Simulation summary

* hydroxylated (0001) surface of wurtzite ZnO with 5.6 bridging OH groups per nm², reaction Ru(tmm)(CO)3 → Ru(tmm)(CO)2* + CO (Ru(tmm)(CO)3 = tricarbonyl(trimethylenemethane)ruthenium) at a full inhibitor layer of (dimethylamino)trimethylsilane (bound by SiMe3(NMe2) + H* → SiC3H9* + C2H7N; 2.8 per nm²), less one molecule per cell,, 1.44 nm² cell, gas at 10 Pa: transition-state theory on r2SCAN+rVV10 (remark: not checked against measurements; from a constrained structure, not a true saddle; the polar slab has an unscreened field; with estimated vibrations) log10 of the net rate per site in s⁻¹, ignoring competing reactions (150 °C) -12.1, log10 of the net rate per site in s⁻¹, ignoring competing reactions (250 °C) -10.0, log10 of the net rate per site in s⁻¹, ignoring competing reactions (350 °C) -8.6
* non-crystalline HfO₂ with 6.7 surface OH groups per square nanometer, reaction [C8H17O3P]H* + Hf(NMe2)4 → [C8H17O3P]Hf(NMe2)3* + HNMe2 (Hf(NMe2)4 = tetrakis(dimethylamido)hafnium) at a full inhibitor layer of octylphosphonic acid (bound by OctPO3H2 + OH* → PC8H17O3* + H* + H2O; 5.0 per nm²), less one molecule per cell,, 1.19 nm² cell: rev-vdW-DF2//r2SCAN+rVV10 (remark: not checked against measurements; from a constrained structure, not a true saddle; one patch of a glass that a learned potential made; the reference layer relaxed to a lower form) transition-state energy (relative to the separated reactants) 4.10 eV, activation barrier (from the adsorbed state) 4.77 eV
* bare TiN(100), reaction [C4H9S]* + LaCp3 → C5H5* + [C4H9S]La(C5H5)2 (LaCp3 = tris(cyclopentadienyl)lanthanum) at a full inhibitor layer of butanethiol (bound by BuSH → C4H9S* + ½ H2; 5.6 per nm²), 1.78 nm² cell: optB88-vdW//r2SCAN+rVV10 (remark: not checked against measurements; an inhibitor lifts off the surface, over an unknown barrier; from a constrained structure, not a true saddle; the reference layer relaxed to a lower form) transition-state energy (relative to the separated reactants) 3.92 eV, activation barrier (from the adsorbed state) 4.82 eV
* Co(0001) (clean surface), reaction Ru(acac)3 → Ru(acac)2* + acac* (Ru(acac)3 = tris(acetylacetonato)ruthenium), 1.47 nm² cell: r2SCAN+rVV10 (remark: this method missed its lab check on barriers; crowded by its periodic images; from a constrained structure, not a true saddle; the adsorbed molecule has a nearly broken bond) activation barrier (from the adsorbed state) 0.27 eV
* (0001) face of ruthenium with atomic oxygen adsorbed in one of every four hcp hollows (2×2 periodicity), reaction Hf(NMe2)4 → C8H23HfN4* + H* (by C-H scission, on the surface's metal atoms; Hf(NMe2)4 = tetrakis(dimethylamido)hafnium) at a full inhibitor layer of (dimethylamino)trimethylsilane (bound by SiMe3(NMe2) → SiC3H9* + C2H6N*; 1.1 per nm²), 1.76 nm² cell: r2SCAN+rVV10 (remark: the inhibitors move aside, over an unknown barrier) Bader charge of the reacting Ru atom at the transition state 0.27 e, Bader charge of the reacting C atom at the transition state 0.36 e, Bader charge of the reacting H atom at the transition state -0.10 e
* Cu(111) (clean surface), reaction Ru(chd)(CO)3 → Ru(chd)(CO)2* + CO* (Ru(chd)(CO)3 = tricarbonyl(1,3-cyclohexadiene)ruthenium) at a full inhibitor layer of aniline (bound by aniline → C6H6N* + ½ H2; 5.4 per nm²), less one molecule per cell,, 1.48 nm² cell, gas at 10 Pa: transition-state theory on optB88-vdW//r2SCAN+rVV10 (remark: not checked against measurements; from a constrained structure, not a true saddle; with estimated vibrations) Arrhenius activation energy of the reaction from the adsorbed state (250 °C) 2.83 eV, log10 of the rate constant of the reaction from the adsorbed state in s⁻¹ (250 °C) -14.7, log10 of the reaction probability per collision (250 °C) -27.5
* OH-terminated hexagonal La₂O₃(0001) at a coverage of 10.0 OH nm⁻², reaction O-H* + HfCl4 → O-HfCl3* + HCl at a full inhibitor layer of butanethiol (bound by BuSH + OH* → C4H9S* + H2O; 5.8 per nm²), less one molecule per cell,, 1.20 nm² cell: rev-vdW-DF2//r2SCAN+rVV10 (remark: not checked against measurements; from a constrained structure, not a true saddle; the slab has a lower form; the surface has many forms, and lower ones may exist; the true top may be higher) transition-state energy (relative to the separated reactants) 0.24 eV, activation barrier (from the adsorbed state) 0.74 eV, shift of the transition-state energy by the inhibitor (inhibited less uninhibited surface, each at its best site) 2.33 eV
* W(110) (clean surface), reaction MoCl5 → MoCl4* + Cl* at a full inhibitor layer of 1-octanethiol (bound by OctSH → C8H17S* + ½ H2; 6.1 per nm²), 1.48 nm² cell, gas at 10 Pa: transition-state theory on rev-vdW-DF2//r2SCAN+rVV10 (remark: not checked against measurements; from a constrained structure, not a true saddle; the adsorbed precursor is ionized, so this holds only at about one per cell; the final products' energy is unknown; the top may be a constrained point on the way into the layer; with estimated vibrations) log10 of the net rate per site in s⁻¹, ignoring competing reactions (250 °C) -46.1, log10 of the net rate per site in s⁻¹, ignoring competing reactions (400 °C) -36.1, log10 of the net rate per site in s⁻¹, ignoring competing reactions (550 °C) -29.7
* disordered RuO2 layer on Ru(0001), with 3.8 OH per nm² (a model of ruthenium's native oxide), reaction Ru(tmm)(CO)3 → Ru(tmm)(CO)2* + CO (Ru(tmm)(CO)3 = tricarbonyl(trimethylenemethane)ruthenium) at a full inhibitor layer of pyridine (bound by pyridine → pyridine*; 1.9 per nm²), 1.57 nm² cell: rev-vdW-DF2//r2SCAN+rVV10 (remark: not checked against measurements; its electronic state is in doubt; one patch of a glass that a learned potential made; the reference layer relaxed to a lower form) reaction energy (from the separated reactants to the separated products) 0.85 eV
* Mo(110) (clean surface), reaction [C3H4F3S]* + MoO2Cl2 → Cl* + [C3H4F3S]MoO2Cl at a full inhibitor layer of CF3C2H4SH (bound by CF3C2H4SH → C3H4SF3* + ½ H2; 5.9 per nm²), 1.54 nm² cell, gas at 10 Pa: transition-state theory on r2SCAN+rVV10 (remark: not checked against measurements; from a constrained structure, not a true saddle; the top may be a constrained point on the way into the layer; with estimated vibrations) log10 of the prefactor of the reaction from the adsorbed state in s⁻¹ (400 °C) 11.8, log10 of the rate constant of the reaction from the adsorbed state in s⁻¹ (400 °C) -13.0
* bare WC(0001), ending in W, reaction MoO2Cl2 → MoOCl* + O* + Cl* (in which further bonds part too), 0.88 nm² cell, gas at 10 Pa: transition-state theory on optB88-vdW//r2SCAN+rVV10 (remark: r2SCAN+rVV10 missed its lab check on sticking probabilities; a bond of the adsorbed molecule is much longer than in the gas; a lower path may exist; a lower, reacted state exists; a structure isn't fully relaxed; other bonds change too; with estimated vibrations) log10 of the rate constant of the reaction from the adsorbed state in s⁻¹ (250 °C) 2.5
* bare tetragonal W2N(001), of the β-Mo2N type, HfCl4 adsorbed on a full inhibitor layer of (dimethylamino)trimethylsilane (bound by SiMe3(NMe2) → SiC5H14N* + ½ H2; 2.0 per nm²), less one molecule per cell,, 1.46 nm² cell: r2SCAN+rVV10 (remark: not checked against measurements; its electronic state is in doubt; the slab has a lower form) molecular adsorption energy (negative if bound) -3.76 eV
* amorphous WO₃ with 4.1 OH/nm² (model of the native oxide on W), MoO2Cl2 adsorbed on a full inhibitor layer of butylphosphonic acid (bound by BuPO3H2 + OH* → PC4H10O3* + H2O; 1.4 per nm²), 1.46 nm² cell: optB88-vdW//r2SCAN+rVV10 (remark: not checked against measurements; includes a rearrangement of the surface; one patch of a glass that a learned potential made) molecular adsorption energy (negative if bound) -0.83 eV
* amorphous MoO3 with 4.1 OH per nm² (a model of molybdenum's native oxide), dimethylbis(methylcyclopentadienyl)hafnium adsorbed, 1.46 nm² cell: transition-state theory on rev-vdW-DF2//r2SCAN+rVV10 (remark: not checked against measurements; one patch of a glass that a learned potential made) Arrhenius activation energy of molecular desorption (250 °C) 0.69 eV, log10 of the rate constant of molecular desorption in s⁻¹ (150 °C) 9.3, log10 of the rate constant of molecular desorption in s⁻¹ (250 °C) 10.9, log10 of the rate constant of molecular desorption in s⁻¹ (350 °C) 12.0, log10 of the rate constant of molecular desorption in s⁻¹ (450 °C) 12.7
* bare Si-Co-Si-terminated CoSi₂(111) surface, reaction Hf(NMe2)4 → C8H23HfN4* + H* (by C-H scission; Hf(NMe2)4 = tetrakis(dimethylamido)hafnium) at a full inhibitor layer of aniline (bound by aniline → C6H6N* + H*; 3.6 per nm²), 1.10 nm² cell: optB88-vdW//r2SCAN+rVV10 (remark: not checked against measurements; from a constrained structure, not a true saddle) transition-state energy (relative to the separated reactants) 3.06 eV, activation barrier (from the adsorbed state) 4.06 eV, shift of the transition-state energy by the inhibitor (inhibited less uninhibited surface, each at its best site) 4.84 eV
* amorphous Si₃N₄ surface with 4.3 NH₂ nm⁻² and 4.3 NH nm⁻², reaction N-H* + MoCl5 → N-MoCl4* + HCl at a full inhibitor layer of phenol (bound by phenol → C6H5O* + H*; 1.7 per nm²), less one molecule per cell,, 1.16 nm² cell: optB88-vdW//r2SCAN+rVV10 (remark: not checked against measurements; its edge-sharing tetrahedra may be unusually reactive; its electronic state is in doubt; one patch of a glass that a learned potential made; the slab has a lower form) activation barrier (from the adsorbed state) 0.64 eV
* Si(110) surface with each topmost Si atom capped by one hydrogen atom, reaction Mo(CO)6 → Mo(CO)5* + CO, 1.25 nm² cell: ωB97M-V//r2SCAN+rVV10 (remark: r2SCAN+rVV10 missed its lab check on barriers) activation barrier (from the adsorbed state) 1.40 eV, transition-state energy (relative to the separated reactants) 1.01 eV
* non-crystalline TiO₂ with 4.1 surface OH groups per square nanometer, reaction O-H* + Mo(C6H6)2 → O-Mo(C6H6)(C6H6·H)*, 1.46 nm² cell: HSE06-D3(BJ)//r2SCAN+rVV10 (remark: not checked against measurements; a structure isn't fully relaxed; one patch of a glass that a learned potential made) reaction energy (from the separated reactants to the adsorbed products) -1.06 eV
* α-cristobalite SiO₂(101) surface with 4.9 Cl atoms per nm², reaction RuO4 → RuO4 (which only trades O with the surface, and is left with no bond to it), 1.63 nm² cell: r2SCAN+rVV10 (remark: a product has no bond to the surface, and might desorb; other bonds change too) length of the new Ru-O bond in the product 1.69 Å, length of the new O-Si bond in the product 1.61 Å
* AlN(0001), with NH2 on three in four of the top Al atoms and NH3 on the rest, carrying the product of N-H* + Ru(EtCp)(NC4H4) → N-Ru(EtCp)* + pyrrole, reaction Ru(EtCp)* + H2 → RuH* + EtCpH, 1.00 nm² cell: optB88-vdW//r2SCAN+rVV10 (remark: not checked against measurements; the polar slab has an unscreened field; the precursor's own reaction is doubtful) reaction energy (from the separated reactants to the adsorbed products) 1.02 eV, reaction energy (from the separated reactants to the separated products) 3.24 eV, desorption energy of the gaseous product 2.22 eV
* clean Ru(0001) surface versus an a-Ta₂O₅ surface with 4.7 OH groups per nm², initial uptake of (1-ethyl-1,4-cyclohexadiene)(ethylbenzene)ruthenium with no inhibitor, precursor at 10 Pa: transition-state theory on optB88-vdW//r2SCAN+rVV10 (no better than guessing on published processes) (remark: r2SCAN+rVV10 missed its lab check on sticking probabilities; first steps on ideal surfaces, not a film's selectivity; one patch of a glass that a learned potential made; the limits are for a further step that takes 1 s or no time; the slab has a lower form; this approach missed its lab check on selectivity; uptake on Ru(0001) may be too high; uptake on Ta2O5 is rough) upper limit of log10 of the uptake rate on Ru(0001) over that on Ta2O5 (250 °C) 6.3, upper limit of log10 of the uptake rate on Ru(0001) over that on Ta2O5 (350 °C) 6.1
* bare TaN(100) (cubic, distorted), dicarbonyl(cyclopentadienyl)(ethyl)ruthenium adsorbed, 1.54 nm² cell: r2SCAN+rVV10 (remark: a structure isn't fully relaxed; the ideal slab's distortion is peculiar to this cell) change in the cell's dipole moment on adsorption (positive if its positive end points outward) 0.17 e Å, change in work function on adsorption -0.24 eV, zero-point correction to the adsorption energy -0.04 eV, harmonic entropy of adsorption (250 °C, 1 bar) -234 J/(mol K)
* Ir(111) (clean surface), reaction [C4H9S]* + MoO2Cl2 → Cl* + [C4H9S]MoO2Cl at a full inhibitor layer of butanethiol (bound by BuSH → C4H9S* + ½ H2; 5.7 per nm²), less one molecule per cell,, 1.59 nm² cell, gas at 10 Pa: transition-state theory on optB88-vdW//r2SCAN+rVV10 (remark: not checked against measurements; from a constrained structure, not a true saddle; the adsorbed precursor is ionized, so this holds only at about one per cell; the products lie above the transition state; the separated products may be too high; the top may be a constrained point on the way into the layer; with estimated vibrations) log10 of the net rate per site in s⁻¹, ignoring competing reactions (250 °C) -6.7, log10 of the net rate per site in s⁻¹, ignoring competing reactions (400 °C) -4.0, log10 of the net rate per site in s⁻¹, ignoring competing reactions (550 °C) -2.2
* Ru(0001) (bare) versus the hydroxylated monoclinic ZrO₂(1̄11) surface (4.5 bridging OH groups per nm²), initial uptake of bis(acetylacetonato)dicarbonylruthenium with no inhibitor, precursor at 10 Pa: transition-state theory on r2SCAN+rVV10 (no better than guessing on published processes) (remark: this method missed its lab check on sticking probabilities; first steps on ideal surfaces, not a film's selectivity; the limits are for a further step that takes 1 s or no time; this approach missed its lab check on selectivity; uptake on Ru(0001) may be too high; uptake on ZrO2 may be too high) lower limit of log10 of the uptake rate on Ru(0001) over that on ZrO2 (250 °C) 0.0, lower limit of log10 of the uptake rate on Ru(0001) over that on ZrO2 (350 °C) 2.6, upper limit of log10 of the uptake rate on Ru(0001) over that on ZrO2 (250 °C) 1.7, upper limit of log10 of the uptake rate on Ru(0001) over that on ZrO2 (350 °C) 4.1
* amorphous Al2O3 with 7.2 OH per nm², MoCl5 adsorbed on a full inhibitor layer of 1,2-ethanedithiol (bound by ethanedithiol + OH* → C2H5S2* + H2O; 2.7 per nm²), 1.11 nm² cell: HSE06-D3(BJ)//r2SCAN+rVV10 (remark: not checked against measurements; one patch of a glass that a learned potential made; the reference layer relaxed to a lower form; the slab has a lower form) molecular adsorption energy (negative if bound) -1.49 eV
* hydroxylated monoclinic ZrO2(-111), with 4.5 bridging OH per nm², carrying the product of O-H* + Ru(EtCp)(NC4H4) → O-Ru(EtCp)* + pyrrole, reaction Ru(EtCp)* + H2 → RuH(EtCp)* + H* (with that H on an atom that held the fragment), 1.33 nm² cell: optB88-vdW//r2SCAN+rVV10 (remark: not checked against measurements; the precursor's own reaction is doubtful) reaction energy (from the separated reactants to the adsorbed products) -0.66 eV
* dimerized (100) face of Si₀.₅Ge₀.₅ (2×1 reconstruction, every dimer atom singly H-terminated), MoF6 adsorbed, 1.22 nm² cell: transition-state theory on HSE06-D3(BJ)//r2SCAN+rVV10 (remark: not checked against measurements; an electron probably moves on adsorption; its electronic state is in doubt; one random arrangement of the alloy) Arrhenius activation energy of molecular desorption (250 °C) 0.49 eV, log10 of the rate constant of molecular desorption in s⁻¹ (150 °C) 9.0, log10 of the rate constant of molecular desorption in s⁻¹ (250 °C) 10.1, log10 of the rate constant of molecular desorption in s⁻¹ (350 °C) 10.9, log10 of the rate constant of molecular desorption in s⁻¹ (450 °C) 11.4